{"compound": "monoclinic In2GaAlTe4", "space_group": "C2", "method": "HISS", "calculated band gap [eV]": 1.13}
{"compound": "CuP4", "system": "(010)-oriented slab, about 7 Å thick, with antimony in place of the outermost phosphorus", "method": "DFT (PBEsol)", "calculated band gap [eV]": 0.00}
{"compound": "monoclinic Ba2PtAs2", "space_group": "C2/m", "system": "Si substitutional on As (3-fold site), site fraction 1/12", "method": "r2SCAN+SOC", "density of states within about 0.4 eV of the Fermi level [states/eV per atom]": 0.387}
{"compound": "monoclinic Sr4Cu2Al3", "space_group": "C2/m", "system": "(010) slab, film 4.0 angstroms in thickness", "method": "DFT-LDA", "work function [eV]": 1.84}
{"compound": "HfZrTa2Si2", "space_group": "I4mm", "system": "(100) surface, 3.8 Å film", "method": "BEEF-vdW", "work function [eV]": 4.14}
{"compound": "trigonal HfPt3Se6Te2", "space_group": "P3m1", "system": "Bi substitutional on Se (site 2 of 6), site fraction 1/18", "method": "rev-vdW-DF2", "remark": "doubtful: it includes the strain energy of another functional's geometry", "substitution energy [eV]": 0.64}
{"compound": "VSe2H", "system": "neutral Se vacancy in a sheet, 48 atoms per supercell", "method": "HSE06 hybrid DFT", "electron affinity [eV]": 4.53}
{"compound": "trigonal Ti3TaIn2C2", "space_group": "P3m1", "system": "(11-20) slab, film 7.8 angstroms in thickness", "method": "r2SCAN+SOC", "work function [eV]": 3.53}
{"compound": "Ag4In5", "system": "(100)-oriented slab, about 10 Å thick, with gold in place of the outermost indium", "method": "HSE06 hybrid DFT", "calculated band gap [eV]": 0.00}
{"compound": "rhombohedral LaNi2Ga", "space_group": "R-3m", "system": "(11-20) slab, film 12.4 angstroms in thickness", "method": "DFT-LDA", "remark": "doubtful: it includes the strain energy of another functional's geometry", "surface energy [J/m2]": 1.60}
{"compound": "alpha-UH2O4", "system": "Np substitutional on U, site fraction 1/8", "method": "HSE06 hybrid DFT", "remark": "doubtful", "calculated widest gap near the Fermi level [eV]": 3.427}
{"compound": "hexagonal LaYO3", "space_group": "P6/mmm", "system": "S substitutional on O, site fraction 1/18", "method": "r2SCAN meta-GGA", "lattice constant a [Å]": 6.212, "lattice constant c [Å]": 6.375, "mean distance from the doped site to its 4 nearest neighbours [Å]": 2.750, "change in volume per atom [%]": 2.075}